Meep, on r²SCAN+U with the gap of HSE06 gives Fe5O(PO4)3 in P21/m, no. 11 a wire-grid polarizer extinction ratio at 193 nm of 6.5 dB and a wire-grid polarizer transmittance at 193 nm of 64 %.
Meep, on r²SCAN with the gap of HSE06 gives double perovskite LiLa2OsO6 a wire-grid polarizer extinction ratio at 193 nm of 7.3 dB and a wire-grid polarizer transmittance at 193 nm of 64 %.
Meep, on r²SCAN+rVV10 predicts that pilsenite (Bi4Te3) in R-3m has a wire-grid polarizer extinction ratio at 193 nm of 10.2 dB and a wire-grid polarizer transmittance at 193 nm of 23 %.
Meep, on r²SCAN predicts that YRh3As2 in Pmmn, no. 59 (gap: HSE06, wavelength: 193, period: 100, width: 30, height: 150) has a wire-grid polarizer extinction ratio at 193 nm of 23.9 dB and a wire-grid polarizer transmittance at 193 nm of 28 %.
Meep, on r²SCAN with the gap of HSE06 predicts that GdTeCl in Pmmn has a wire-grid polarizer extinction ratio at 193 nm of 37.8 dB and a wire-grid polarizer transmittance at 193 nm of 28 %.
Meep, on PBEsol predicts that Rh2As in Fm-3m (gap: HSE06, wavelength: 193, period: 100, width: 30, height: 150) has a wire-grid polarizer extinction ratio at 193 nm of 15.1 dB and a wire-grid polarizer transmittance at 193 nm of 25 %.
Meep, on r²SCAN+rVV10 with the gap of HSE06 gives Pb4GeTeS4 in R3m a wire-grid polarizer extinction ratio at 193 nm of 9.5 dB and a wire-grid polarizer transmittance at 193 nm of 24 %.
Meep, on r²SCAN+U with the gap of HSE06 gives pseudobrookite cobalt dititanate a wire-grid polarizer extinction ratio at 193 nm of 41.8 dB and a wire-grid polarizer transmittance at 193 nm of 27 %.
Meep, on PBEsol predicts that LaIrIn2 in Cmcm (gap: HSE06, wavelength: 193, period: 100, width: 30, height: 150) has a wire-grid polarizer extinction ratio at 193 nm of 16.4 dB and a wire-grid polarizer transmittance at 193 nm of 29 %.
Meep, on r²SCAN predicts that La4PdCu3 in Pmm2, no. 25 has a wire-grid polarizer extinction ratio at 193 nm of 9.9 dB and a wire-grid polarizer transmittance at 193 nm of 23 %.
Meep, on r²SCAN+rVV10 gives Th3C2O in Immm, no. 71 a wire-grid polarizer extinction ratio at 193 nm of 33.7 dB and a wire-grid polarizer transmittance at 193 nm of 28 %.
Meep, on r²SCAN+rVV10 predicts that NdRh6Sb4 in P-6m2, no. 187 has a wire-grid polarizer extinction ratio at 193 nm of 24.3 dB and a wire-grid polarizer transmittance at 193 nm of 29 %.
Meep, on r²SCAN+rVV10 predicts that BaCdBi2 in I4/mmm, no. 139 has a wire-grid polarizer extinction ratio at 193 nm of 8.2 dB and a wire-grid polarizer transmittance at 193 nm of 24 %.
Meep, on r²SCAN+U with the gap of HSE06 gives ZnNiAs2O7 in P21/c, no. 14 a wire-grid polarizer extinction ratio at 193 nm of 11.3 dB and a wire-grid polarizer transmittance at 193 nm of 52 %.
Meep, on r²SCAN gives Ta2V3Si in P63/mmc, no. 194 a wire-grid polarizer extinction ratio at 193 nm of 18.8 dB and a wire-grid polarizer transmittance at 193 nm of 33 %.
Meep, on r²SCAN+rVV10 gives LiSnP in P63mc, no. 186 (gap: own, wavelength: 193, period: 100, width: 30, height: 150) a wire-grid polarizer extinction ratio at 193 nm of 14.1 dB and a wire-grid polarizer transmittance at 193 nm of 31 %.
Meep, on r²SCAN+rVV10 with the gap of HSE06 predicts that ordered chalcopyrite zinc tin diphosphide has a wire-grid polarizer extinction ratio at 193 nm of 21.5 dB and a wire-grid polarizer transmittance at 193 nm of 36 %.
Meep, on r²SCAN+rVV10 predicts that In4GeSb2Te in I-42m, no. 121 (gap: own, wavelength: 193, period: 100, width: 30, height: 150) has a wire-grid polarizer extinction ratio at 193 nm of 10.0 dB and a wire-grid polarizer transmittance at 193 nm of 27 %.
Meep, on r²SCAN predicts that Co3Al4 in R-3m, no. 166 has a wire-grid polarizer extinction ratio at 193 nm of 23.6 dB and a wire-grid polarizer transmittance at 193 nm of 31 %.
Meep, on r²SCAN gives PrAuCd in P-62m, no. 189 a wire-grid polarizer extinction ratio at 193 nm of 11.9 dB and a wire-grid polarizer transmittance at 193 nm of 24 %.
Meep, on r²SCAN with the gap of VASP's r²SCAN predicts that Ba3MgRe2O9 in P-3m1, no. 164 (gap: own, wavelength: 193, period: 100, width: 30, height: 150) has a wire-grid polarizer extinction ratio at 193 nm of 7.9 dB and a wire-grid polarizer transmittance at 193 nm of 60 %.
Meep, on r²SCAN predicts that LaRh6SiAs3 in P-6m2 has a wire-grid polarizer extinction ratio at 193 nm of 24.1 dB and a wire-grid polarizer transmittance at 193 nm of 28 %.
Meep, on r²SCAN+rVV10 with the gap of HSE06 predicts that K4ZnBi2 in R-3m, no. 166 has a wire-grid polarizer extinction ratio at 193 nm of 2.5 dB and a wire-grid polarizer transmittance at 193 nm of 16 %.
Meep, on r²SCAN gives Pr2MgFeO6 in C2/m (gap: own, wavelength: 193, period: 100, width: 30, height: 150) a wire-grid polarizer extinction ratio at 193 nm of 17.5 dB and a wire-grid polarizer transmittance at 193 nm of 34 %.